Simulation summary

At the HSE12s level, VAg (P4/nmm) (under an applied pressure of 16 GPa) shows a calculated VBM–CBM gap of 0.0 eV.

At the B3LYP level, Cu2ZnSiS2Te2 (C2) shows a calculated smallest valence-to-conduction band gap at the same k-point of 1.887 eV.

At the mBEEF level, Ba3BeN2O (P4/mmm) shows a ΔEf of -1.4 eV per atom.

At the MS0 level, AgCu2AuSn2 (I4mm) (+1.8% shear strain between [110] and [001]) shows a density of states within about 0.2 eV of the Fermi energy of 0.300 states/eV per atom.

According to r2SCAN, NbPtGa (F-43m) has a cell length a of 6.027 Å, a density of 10.85 g/cc and an avg. NN distance rNN of 2.610 Å.

According to PET-OMat-S (machine-learned potential), Li2MgZnN2 (R3m) (remark: without LO-TO splitting) has a top zone-centre optical mode of 535 1/cm.

At the r2SCAN level, Ti4W (R-3m) shows an atomic volume of 17 A^3/atom.

According to GW (G0W0 from HSE06), CsZn2BO3Cl2 (R32) has a calculated smallest valence-to-conduction band gap at the same k-point of 7.595 eV.

According to rSCAN, Y3CuAl5 (P-62m) has a density of states within about 0.2 eV of the Fermi energy of 0.391 states/eV per atom.

According to PBEsol, Na2LiRhH6 (P-3m1) has a directionally averaged hole effective mass (harmonic mean) of 1.362 m0, an isotropic shear modulus μ (Hill approximation) of 13.98 GPa, a Hill-averaged Young's modulus of 34.05 GPa, a C11 of 51.37 GPa and a C12 of 10.64 GPa.

At the PBEsol level, Cs2AgTaSe4 (Fddd) (+2% uniaxial deformation along [010]) (remark: without LO-TO splitting) shows a top zone-centre optical mode of 279 1/cm.

At the optB88-vdW level, Ba2SrS3 (P-3m1) shows a directionally averaged hole effective mass (harmonic mean) of 0.576 m0.